DFT results

monoclinic C12H14N4O2 (#14) | r2SCAN+rVV10 | V_zz(O) -17.1 ×10²¹ V/m² | η_Q(O) 0.24 | size of the O NMR quadrupolar coupling C_Q 10.6 MHz | position of the highest-frequency peak in the oxygen NQR spectrum 3.14 MHz
orthorhombic copper rhodium germanide (Cu2RhGe) (#69) | r2SCAN | lightness (L*) 77 | a* value 1 | CIELAB b* (+ yellow, − blue) 2 | C*_ab 2
triclinic C13H10Cl2N2PtS (#2) | r2SCAN | electronic band gap at the r2SCAN level without SOC 1.60 eV
orthorhombic scandium germanide (ScGe) (#63) | r2SCAN | density of states at the Fermi level 0.47 per eV per atom
Dy4MgRh (F-43m) | r2SCAN | mean Dy Bader volume 24.9 Å^3 | mean Mg Bader volume 25.3 Å^3 | mean Rh Bader volume 32.0 Å^3
hexagonal intermetallic Sc3RuGa3Sn2 (#189) | r2SCAN | gallium 4p occupation number per atom 2.3 | occupied Ga 4p band center relative to the Fermi level -3.51 eV | tin 5s occupation number per atom 1.3 | occupied Sn 5s band center relative to the Fermi level -7.99 eV | tin 5p occupation number per atom 3.1 | occupied Sn 5p band center relative to the Fermi level -2.89 eV
monoclinic calcium cadmium oxide (Ca3Cd2O5) (#12) | r2SCAN | avg. Bader charge (Ca) 1.54 e | avg. Bader charge (Cd) 1.19 e | avg. Bader charge (O) -1.40 e
orthorhombic HfZr2PdCu2Al3 (#38) | r2SCAN | optical dielectric constant (real part, 633 nm) 1.2 | imaginary part of the relative permittivity at 633 nm 21
rhombohedral lithium thallium uranium selenide (LiTl3U3Se8) (#166) | r2SCAN+rVV10 | net spin moment 0.00 μB/atom
C13H15Cl2NO2 (P-1) | r2SCAN+rVV10 | effective electron mass at 15° to the [1−1−1] direction 2.3 mₑ | effective electron mass at 13° to the [111] direction 3.2 mₑ
cubic nickel cobalt sulfide (Ni3CoS4) (#215) | HSE06 | computed E_gap 0.00 eV
rhombohedral rubidium lead neptunium selenide (Rb3PbNp3Se8) (#166) | r2SCAN+rVV10 | volume 33.1 Å³ per atom
Li2MnOF3 (P41) | r2SCAN+U | avg. Bader charge (Li) 0.91 e | avg. Bader charge (Mn) 1.89 e | avg. Bader charge (O) -1.20 e | avg. Bader charge (F) -0.84 e
tetragonal cesium rubidium neptunium oxide (Cs4RbNp3O12) (#139) | r2SCAN+U | energy above the convex hull 28 meV/atom | ρ 6.95 g/cm³
tetragonal barium lanthanum platinum telluride (BaLa2PtTe5) (#127) | r2SCAN+rVV10 | energy above the convex hull 110 meV/atom | E_coh 4.76 eV per atom | ρ 6.93 g/cm³ | heat of formation with spin-orbit effects included -1.480 eV per atom
tetragonal intermetallic VFe4Al3 (#123) | r2SCAN | largest sphere-integrated spin magnetisation 2.10 μB
trigonal Ba3NiRuSbO9 (#164) | r2SCAN+U | barium 5p occupation number per atom 5.9 | mean energy of the filled barium 5p states measured from the valence band edge -11.21 eV | nickel 3d occupation number per atom 8.1 | mean energy of the filled nickel 3d states measured from the valence band edge -3.29 eV | ruthenium 4d occupation number per atom 5.7 | mean energy of the filled ruthenium 4d states measured from the valence band edge -4.16 eV
tetragonal YCoBN (#129) | r2SCAN | size of the N NMR quadrupolar coupling C_Q 0.348 MHz | position of the highest-frequency peak in the nitrogen NQR spectrum 0.261 MHz
orthorhombic intermetallic Pd6ZnAl (#65) | r2SCAN | plasma frequency 4.02 eV | √⟨v_F²⟩ 4.17 ×10⁵ m/s | resistivity–mean free path product (ρλ) 14.5 ×10⁻¹⁶ Ω m² | minimum plasma energy ħω_p 3.66 eV | maximum plasma frequency 4.54 eV | resistivity scaling figure of merit ρλ for the best axis 13.4 ×10⁻¹⁶ Ω m²
orthorhombic intermetallic La2PdPtSn4 (#38) | r2SCAN | lanthanum 5d occupation number per atom 2.1 | occupied La 5d band center relative to the Fermi level -2.23 eV | lanthanum 4f occupation number per atom 0.2 | occupied La 4f band center relative to the Fermi level -1.55 eV | palladium 4d occupation number per atom 9.3 | occupied Pd 4d band center relative to the Fermi level -3.66 eV
Sc4CoZn3 (P4/mmm) | r2SCAN | mean Sc Bader volume 11.9 Å^3 | mean Co Bader volume 22.4 Å^3 | mean Zn Bader volume 24.0 Å^3
monoclinic europium nickel germanide (EuNiGe) (#14) | HSE06 | computed E_gap 0.00 eV
trigonal Hg3SnTe2F6 (#164) | r2SCAN+rVV10 | density of states effective mass for electrons 0.76 mₑ | electron effective density of states (Nc) at 300 K 1.7e+19 cm⁻³ | energy of the next conduction band above the lowest one 1.01 eV | hole effective mass 1.8 mₑ | density of states effective mass of holes 6.5 mₑ | valence band effective density of states N_v at 300 K 4.2e+20 cm⁻³
hexagonal intermetallic CaPt4Ga6 (#187) | r2SCAN | G 31.8 GPa | Young's modulus E 88.4 GPa | Poisson's ratio (μ) 0.39 | ρ 11 g/cm³ | bulk modulus 136 GPa | A_U 0.55
hexagonal gadolinium manganese aluminum sulfide (Gd3MnAlS7) (#173) | r2SCAN shifted to the HSE06 gap | E_onset (direct absorption, α = 1/μm) 2.89 eV | computed absorption threshold measured from the band-gap energy 0.06 eV | E_onset (direct absorption, α = 10/μm) 3.20 eV | α at 589 nm (direct transitions only) 0.00 per μm | ideal PCE at 0.5 μm absorber thickness (direct transitions only) 5.7 %
La2MgPt4Sn3 (P-4m2) | r2SCAN | optical dielectric constant (real part, 633 nm) -1.6 | imaginary part of the relative permittivity at 633 nm 13
cubic radium mercury fluoride (RaHg4F12) (#229) | r2SCAN | unscreened plasma energy of the conduction electrons 2.67 eV | lowest plasmon energy 1.91 eV | energy width of the transparent range above the plasmon 2.78 eV | average interband ε₂ between 800 and 2500 nm 1.3
monoclinic Mg2TeSe (#8) | r2SCAN+rVV10 | electron effective mass along a direction 7° from the reciprocal axis c* 0.21 mₑ | effective electron mass at 7° to the a direction 0.22 mₑ | electron effective mass along the b axis 0.22 mₑ
tetragonal intermetallic GaSn2Bi (#123) | r2SCAN+rVV10 | volume 26.3 Å³ per atom
orthorhombic intermetallic FePd4Pt3 (#59) | r2SCAN | maximum ρλ over the transport axes 14.6 ×10⁻¹⁶ Ω m² | charge-current spin polarization P_j 43 %
hexagonal tin vanadium selenide (SnVSe2) (#187) | r2SCAN | magnitude of the V spin magnetic moment with spin-orbit coupling 1.20 μB
monoclinic thallium indium sulfide (TlIn5S6) (#11) | r2SCAN+rVV10 | Pugh's ratio B/G 2.04 | longitudinal speed of sound 3.57 km/s | S-wave velocity V_S 1.94 km/s | Debye sound velocity v_D 2.17 km/s | Debye characteristic temperature 221 K | amorphous limit of the lattice thermal conductivity 0.48 W m⁻¹ K⁻¹